Calculated properties

Task: estimate the r2SCAN+rVV10 result for PbC$_2$O$_4$·2H$_2$O (Pnma, No. 62).
Answer: mass per unit volume 4.06 g/cm³

Task: estimate the r2SCAN+U result for Sr$_2$CoScO$_6$ (C2/m, No. 12).
Answer: mass per unit volume 5.23 g/cm³

Q: What does r²SCAN give for SrZnO$_2$ (strontium zinc oxide) (I$\bar{4}$2d, No. 122) (remark: elastically unstable)?
A: The mass per unit volume is 5.40 g/cm³.

Q: What does r2SCAN+rVV10 give for W$_2$MoS$_6$ (P3m1, No. 156)?
A: The mass per unit volume is 6.49 g/cm³.

Task: estimate the r²SCAN result for LaNi$_2$Sn$_2$ (I4/mmm, No. 139).
Answer: mass per unit volume 7.88 g/cm³

Task: estimate the r2SCAN+rVV10 result for HfSn$_2$F$_8$ (C2/m, No. 12) (remark: elastically unstable).
Answer: mass per unit volume 5.15 g/cm³

Q: What does r2SCAN+rVV10 give for CaAg$_2$F$_{12}$ (P$\bar{4}$m2, No. 115)?
A: The mass per unit volume is 3.57 g/cm³.

Q: What does r²SCAN give for Ge$_3$Se$_2$S (C2/m, No. 12)?
A: The mass per unit volume is 5.28 g/cm³.